{"compound": "CaMgSbI", "system": "2D sheet", "method": "DFT (LDA)", "IP [eV]": 5.4}
{"compound": "ZrSeHI", "system": "2D sheet", "method": "DFT (LDA)", "remark": "doubtful", "IP [eV]": 4.5}
{"compound": "HfSSe", "system": "2D sheet, bilayer, one layer rotated by 180°, Se directly above Hf", "method": "DFT (LDA)", "IP [eV]": 5.8}
{"compound": "SnHgSe2", "system": "sheet, two layers, parallel, Se over Sn", "method": "r2SCAN+D3(BJ)", "remark": "doubtful", "IP [eV]": 4.2}
{"compound": "GaSe (gallium selenide)", "system": "2D sheet", "method": "MVS", "IP [eV]": 6.3}
{"compound": "WSTe", "system": "2D sheet, 2L, parallel, top-layer S over bottom-layer W", "method": "HSE06@PBE", "remark": "doubtful", "IP [eV]": 3.3}
{"compound": "SiP", "system": "sheet", "method": "vdW-DF3-opt2", "IP [eV]": 6.2}
{"compound": "ordered GeSe0.5Te0.5", "system": "2D sheet", "method": "mTASK", "remark": "doubtful", "IP [eV]": 4.0}
{"compound": "BSe (boron monoselenide)", "system": "2D sheet", "method": "rVV10", "IP [eV]": 5.7}
{"compound": "LuOBr (lutetium oxybromide)", "system": "2D sheet, bilayer, one layer rotated by 180°, Br directly above O", "method": "rVV10", "IP [eV]": 7.1}
{"compound": "ordered In0.5Ga0.5Se", "system": "2D sheet, bilayer, 180° twist, Se above a hollow site", "method": "r2SCAN+D3(BJ)", "remark": "doubtful", "IP [eV]": 5.6}
{"compound": "PbZnSeTe", "system": "sheet", "method": "DFT (LDA)", "remark": "doubtful", "IP [eV]": 5.6}
{"compound": "NbS2H", "system": "sheet, two layers, turned 180°, S over S", "method": "TASK", "IP [eV]": 6.7}
{"compound": "SnAt2", "system": "2D sheet, 2L, parallel, top-layer At over bottom-layer Sn", "method": "MGGAC", "IP [eV]": 5.6}
{"compound": "Sc2Se3 (scandium(III) selenide)", "system": "2D sheet, bilayer, 0° twist, Se over deeper-lying Se", "method": "HSE06+D3", "IP [eV]": 7.0}
{"compound": "LaFI2", "system": "2D sheet, 2L, parallel orientation, I eclipsing I", "method": "vdW-DF-cx", "IP [eV]": 6.5}
{"compound": "Sb2S2Te", "system": "2D sheet, bilayer, 180° twist, S on top of S", "method": "DFT (LDA)", "IP [eV]": 6.0}